Compound & Symmetry & Case & Method & Result \\
\hline
AlSnTe$_{3}$ & P$\bar{3}$1m, #162 & - & optB86b-vdW & volume per atom 32 Å^3/atom \\
Lu$_{2}$GaAl$_{2}$N$_{5}$ & I$\bar{4}$m2, #119 & - & PET-OMAD-S+D3(BJ) (machine-learned potential) & elastic stiffness constant C$_{44}$ 48.78 GPa; Poisson's ratio from the Hill-averaged bulk and shear moduli 0.353; polycrystalline longitudinal sound velocity 5.728 km s⁻¹; transverse sound velocity v$_{t}$ of the polycrystalline aggregate 2.733 km s⁻¹; Debye temperature from elastic wave velocities 393.9 K \\
Ca$_{2}$ThS$_{4}$ & Cmmm, #65 & uniaxial strain ε = -3% along [001] & DFT-PBEsol & low-frequency dielectric constant 12 \\
Ga$_{2}$TeSe & P$\bar{6}$m2, #187 & uniaxial strain ε = +1.2% along [11$\bar{2}$0] & rVV10 & frequency of the lowest Γ-point optical mode (negative values denote imaginary frequencies) 19.50 cm^-1 \\